Calculated properties

Q: What does DFT (LDA) give for Y2CdZnAs2O2 (P-4m2)?
A: The electron effective mass m* is 0.14 m0.

Task: estimate the DFT-r2SCAN result for the (010) surface of CdZn4Se3Te2 (Imm2) (4.2 Å film).
Answer: calculated smallest valence-to-conduction band gap at the same k-point 2.070 eV

Task: estimate the DFT-HSE06 result for TaWMo3 (I4mm).
Answer: density of electronic states g(E) within roughly 0.4 eV on either side of the Fermi level 0.314 states/eV per atom

Task: estimate the DFT-PBEsol result for Ag2ZrCl6 (11-20) (R-3) (d_slab = 9.9 Å).
Answer: conduction band minimum below the vacuum level 4.44 eV

Q: What does HISS give for a (010) film of AgInTiS3 (about 8 Å thick (on the ordered crystal's own axes), with Li for the outermost In) (remark: doubtful: this k-mesh is coarse for a metal)?
A: The conduction band minimum below the vacuum level is 3.96 eV.

Q: What does DFT-r2SCAN give for a neutral Cu-on-Ga antisite (5-fold site) in Ca2Cu4ZnGa3 (P-4m2) (30-atom cell, from the pure elements)?
A: The E_f is 1.05 eV.

Q: What does r2SCAN+rVV10 give for Ru substituting for Au in fluorite-type gold dialuminide (1/8 substitution) (remark: doubtful: it includes the strain energy of another functional's geometry)?
A: The ΔE_sub is 0.38 eV.

Q: What does DFT-HSE06 give for Cd substituting for Ge (site 2 of 3) in calcium metagermanate wollastonite (P-1) (1/6 substitution)?
A: The ΔE_sub is 6.94 eV.

Task: estimate the DFT-HSE06 result for a 2D sheet of AsSe2.
Answer: valence band maximum below the vacuum level 5.41 eV

Q: What does DFT-PBEsol give for SnSi (P21)?
A: The median energy of optical transitions is 1.886 eV and the ΔE_mix vs. P43212 Si and P43212 Sn is 113.2 meV atom⁻¹.

Task: estimate the SevenNet-l3i5+D3(BJ) (machine-learned potential) result for a neutral Si-site vacancy (next to 1 C) in Si7C4Ge3 (R3) (pure-element reservoirs, 42-atom supercell).
Answer: E_f 0.68 eV

Task: estimate the DFT-PBEsol result for a neutral Zr-site vacancy in Zr2TiGeO8 (C222) (48-atom simulation cell).
Answer: M_tot per cell 4 μ_B and maximum spin magnetic moment on a single atom 0.548 μ_B

Task: estimate the MACE-MPA-0 (machine-learned potential) result for Re substituting for In in delafossite copper indium oxide (R-3m) (1/7 substitution).
Answer: ΔE_sub 1.98 eV

Q: What does DFT-HSE06 give for the (010) surface of NbVO5 (P21/m) (3.7 Å film)?
A: The conduction band minimum below the vacuum level is 4.20 eV.

Task: estimate the DFT-PBEsol result for Ti2Si (100) (I4/mcm) (d_slab = 6.1 Å).
Answer: calculated energy band gap 0.00 eV

Task: estimate the DFT-r2SCAN result for W5Ag2 (C2/m).
Answer: volume per atom 16.2 Å³/atom

Q: What does DFT-r2SCAN give for Si substituting for Ga (site 3 of 7) in Ga7P2As4Sb (R3m) (1 in 21)?
A: The lattice parameter a is 4.018 Å, the c-axis lattice parameter is 68.83 Å, the doped-site bond distance d_avg, averaged over the 4 nearest neighbours is 2.501 Å and the change in cell volume per atom is 0.398 %.

Task: estimate the DFT-HSE06 result for Ge5Si (100) (P2_1/m) (H-passivated thin film, t = 13.8 Å).
Answer: conduction band minimum below the vacuum level 3.37 eV

Q: What does DFT-PBEsol give for Mn2Rh6B (Fm-3m)?
A: The C44 is 110.9 GPa, the maximum spin magnetic moment on a single atom is 3.541 μ_B, the isotropic Poisson ratio (VRH) is 0.303, the longitudinal wave velocity of the polycrystalline aggregate is 5.963 km s⁻¹, the vt (polycrystal) is 3.170 km s⁻¹ and the Debye temperature from elastic constants is 449.3 K.

Q: What does PET-OMat-S (machine-learned potential) give for TiNiCu2 (P4/nmm)?
A: The volume per atom is 12.7 Å³/atom.

Q: What does sX-LDA give for a neutral Ga-site vacancy (next to 1 In and 3 Te) in a sheet of In3Ga3STe5 (60-atom simulation cell)?
A: The calculated largest gap near EF is 0.637 eV, the M_tot per cell is 1 μ_B and the maximum spin magnetic moment on a single atom is 0.337 μ_B.

Task: estimate the PET-OMAD-S (machine-learned potential) result for Be2Cd2Sn3PbAs8 (C2).
Answer: G_Hill 26.16 GPa, Young's modulus (Voigt–Reuss–Hill average) 67.95 GPa, highest zone-center phonon frequency of the computed cell 506.3 cm-1, ΔE_mix vs. I-4 BeCdSn2As4 and I-4 BeCdPb2As4 -2.268 meV atom⁻¹, isotropic Poisson ratio (VRH) 0.299 and longitudinal wave velocity of the polycrystalline aggregate 3.957 km s⁻¹

Q: What does DFT-PBEsol give for Ba3SrPt (R-3m)?
A: The density of electronic states g(E) within roughly 0.4 eV on either side of the Fermi level is 0.775 states/eV per atom.

Q: What does DFT-HSE06 give for Ga8P7As (P3m1)?
A: The calculated largest gap near EF is 1.877 eV and the calculated electronic gap between occupied and empty levels is 1.877 eV.